First-principles data

At the DFT-LDA level, CsNa₂Bi [Fm3̄m, No. 225] shows a heat of formation of -0.41 eV per atom.
According to OFR2, Zr₃Ti₅PN₇ [C222, No. 21] (intermediate pair) (remark: doubtful: it includes the strain energy of another functional's geometry) has a pairwise interaction energy ΔE_int (positive = repulsive) of 0.732 eV.
At the PET-OMat-S (machine-learned potential) level, the neutral Ga vacancy (V_Ga) (site 3 of 3) in Ni₄AuGa₃ [P4/mmm, No. 123] (32-atom supercell, elemental reference states) shows an energy of formation of 1.33 eV.
According to optB86b-vdW, Pb on the As site (Pb_As) in BaScAs [P4/nmm, No. 129] (site fraction 1/8) has a density of states within about 0.4 eV of the Fermi energy of 1.101 states/eV per atom.